Calculated properties

Calculations on the reaction Ru(hfac)2(CO)* → Ru(hfac)(CO)* + hfac* on Ru(0001) (hfac: hexafluoroacetylacetonate) with harmonic transition-state theory on rev-vdW-DF2 (remark: this method missed its lab check on barriers; the saddle has no imaginary mode on a rigid slab) yield a log10 of the rate constant of the forward reaction in s⁻¹ at 200 °C of 2.5, a log10 of the rate constant of the forward reaction in s⁻¹ at 300 °C of 4.4, a log10 of the rate constant of the forward reaction in s⁻¹ at 400 °C of 5.8 and a log10 of the reverse rate constant in s⁻¹ at 300 °C, per site at unit coverages of 2.8.